We ran r2SCAN+rVV10 on calcium-doped HfO2 in the polar Pca2_1 phase, Ca on 6.25% of cation sites with compensating V_O on 3.12% of O sites (polar-phase (001) in-plane lattice, ε∥ = +2%, this phase in its lowest-energy epitaxial orientation, single quasirandom Hf30Ca2O62 supercell) and found that its mean Bader charge of Ca is 1.59 e, its mean Bader charge of Hf is 2.72 e and its mean Bader charge of O is -1.37 e.